DFT results

ZrMnGe(010) surface [Pnma, No. 62], 7.4 Å thick
functional: vdW-DF-C09
calculated E_gap: 0.00 eV

Ti4RhAg(110) surface [P4/mmm, No. 123], 4.2 Å thick
functional: HISS
calculated E_gap: 0.00 eV

Na2CdSiSe4(100) surface [I-4, No. 82], 16.7 Å thick
functional: hybrid DFT (HSE06)
calculated E_gap: 2.89 eV

Na4TlI5 [Immm], (010) surface, 13.2 Å film
functional: hybrid DFT (HSE06)
calculated E_gap: 4.21 eV

CaPd2Au4(101) surface [I4/mmm, No. 139], 8.4 Å thick
functional: hybrid DFT (HSE06)
calculated E_gap: 0.00 eV

BaPt2AsSb(010) surface [P21/m, No. 11], 4.6 Å thick
functional: DFT (PBEsol)
calculated E_gap: 0.00 eV

Bi2S2Te [R-3m, No. 166], two-dimensional structure, 3-layer
functional: HISS+SOC
calculated E_gap: 0.65 eV

Ag3Te(100) surface [I4/mmm, No. 139], 6.4 Å thick
functional: EV93
calculated E_gap: 0.00 eV